Calculated properties

1. fcc Ge, NM calculation: r²SCAN ρ 6.32 g cm⁻³, E_coh 3.29 eV/atom, total density of states (TDOS) at EF 0.43 per eV per atom [measured: Ge (Fd-3m): density 5.323 g/cm³ (at STP), cohesive energy 376.6 kJ/mol (atomisation enthalpy)]
2. Zr4Co2In4Pb (space group P2/m, no. 10): r²SCAN ρ 8.41 g cm⁻³, energy relative to competing phases 11 meV atom⁻¹, E_coh 4.42 eV/atom, total density of states (TDOS) at EF 0.32 per eV per atom
3. Ti4SiC2 (space group Cmcm, no. 63): r²SCAN ρ 4.55 g cm⁻³, energy relative to competing phases 47 meV atom⁻¹, E_coh 6.40 eV/atom, total density of states (TDOS) at EF 0.43 per eV per atom
4. C4N4S3 (space group Pbcn, no. 60): r2SCAN+rVV10 ρ 1.96 g cm⁻³, energy relative to competing phases 564 meV atom⁻¹, E_coh 4.84 eV/atom
5. SrPd (space group Cmcm, no. 63): r²SCAN ρ 5.94 g cm⁻³, energy relative to competing phases -13 meV atom⁻¹, E_coh 3.55 eV/atom, total density of states (TDOS) at EF 0.24 per eV per atom
6. Sr3Ir2O7 (space group P2/c, no. 13): r²SCAN ρ 7.94 g cm⁻³, energy relative to competing phases 31 meV atom⁻¹, E_coh 5.32 eV/atom
7. Sc3Ir2In3 (space group P-62m, no. 189): r²SCAN ρ 9.08 g cm⁻³, energy relative to competing phases 3 meV atom⁻¹, total density of states (TDOS) at EF 0.59 per eV per atom
8. Ba3P6O6N8 (space group P-3): r²SCAN ρ 4.43 g cm⁻³, energy relative to competing phases -69 meV atom⁻¹, E_coh 5.35 eV/atom
9. LiScSn2 (space group P4/mmm, no. 123): r²SCAN ρ 5.61 g cm⁻³, energy relative to competing phases 12 meV atom⁻¹, E_coh 3.52 eV/atom, total density of states (TDOS) at EF 0.39 per eV per atom
10. double perovskite NaBa2IO6: r²SCAN ρ 5.95 g cm⁻³, energy relative to competing phases -80 meV atom⁻¹, E_coh 4.35 eV/atom
11. Ba5As2O2 (space group Ima2, no. 46): r2SCAN+rVV10 ρ 5.05 g cm⁻³, energy relative to competing phases 21 meV atom⁻¹, E_coh 4.56 eV/atom
12. BaPt2In4 (space group Pnma): r²SCAN ρ 9.62 g cm⁻³, energy relative to competing phases 7 meV atom⁻¹, E_coh 3.99 eV/atom, total density of states (TDOS) at EF 0.37 per eV per atom